DFT-r2SCAN predicts that FeLi₂O₄Pd (P2/m, No. 10) has a ΔEf of -1.5 eV atom⁻¹.

DFT-r2SCAN predicts that SiU₂ (Pnma, No. 62) has a magnetization M of 0.0 μB/atom.

r²SCAN+U gives FMnNaO (P3m1, No. 156) an energy gain ΔE of the lowest spin order identified, collinear or noncollinear, vs. the candidate's own order of 12.7 meV per magnetic atom, an energy gain of noncollinear order at fixed geometry of 16.0 meV per magnetic atom, an angle between the nearest non-collinear spins of 120 °, an energy lowering from the most stable collinear to a non-collinear spin structure of 12.7 meV per magnetic atom, an E(lowest coplanar or collinear) − E(noncoplanar) of 0.0 meV per magnetic atom and an energy of the FM state above the lowest magnetic order (collinear or noncollinear) of 135 meV per magnetic atom.

r²SCAN+rVV10 predicts that FTl (P-43m, No. 215) has a density ρ of 8.90 g/cc, a decomposition energy (negative if stable) of 36 meV atom⁻¹ and an E_coh of 3.47 eV atom⁻¹. Experiment gives FTl (Pbcm) a density of 8.36 g/cm³ (293 K) and a cohesive energy of 582 kJ/mol (heats of formation).